Q: What does RPBE ΔSCF on r²SCAN+rVV10 geometries give for a surface Ta atom (bonded to 5 N, and to O and N of the adsorbate; 0.2 Å below the adsorbate-free surface's top heavy atom) beside intact adsorbed N2O on adsorbate-free cubic-phase TaN(100) with structural distortion (0.65 nm⁻² coverage) (remark: its lab check passed, but had no case like this; the thin slab distorts; the surface is metastable, as it has a lower form; the slab is probably too thin, so it may be 0.4 eV off; at best metastable, as a reacted form is lower)?
A: The core-level Ta 4f7/2 binding-energy shift (relative to the substrate's own line) is 0.56 eV.